DFT results

Formula	Space group	Case	Method	Remark	Result
Zr4CSb2As	-	(11-20) film, about 7 Å thick	HSE06 hybrid DFT	-	electron work function 3.99 eV
monoclinic Ba2BiTaO6	C2/m, #12	As_Bi defect, 1 in 4	HSE06 hybrid DFT	doubtful: it includes the strain energy of another functional's geometry	ΔE_sub -0.56 eV
tetragonal RuPt14Pd	P4/mmm, #123	neutral Pd_Pt defect (site 5 of 5), 32-atom cell	r2SCAN+SOC	-	mean density of states in a window of roughly ±0.4 eV centred on E_F 1.345 states/eV per atom
Ni8Al	I4/mmm	(001) surface, 7.0 Å film	DFT-LDA	-	net magnetization 0.35 μB per atom
tetragonal GdScGe(100) slab	I4/mmm, #139	4.2 Å film	HSE06 hybrid DFT	-	calculated E_g 0.00 eV
monoclinic HfGe3O8	C2/m, #12	Ga_Ge defect (site 2 of 2), 1 in 9	DFT (PBEsol)	-	calculated max. energy gap near E_F 2.117 eV; calculated electronic gap between occupied and empty levels 0.000 eV
tetragonal Sr4Ru2CoNiSi4	I-42m, #121	-	DFT (PBEsol)	-	compression modulus 37 GPa
trigonal BaYP2O8	P-3m1, #164	Si_P defect, 1 in 6	PET-MAD-S 1.6 (machine-learned potential)	-	ΔE_sub 2.00 eV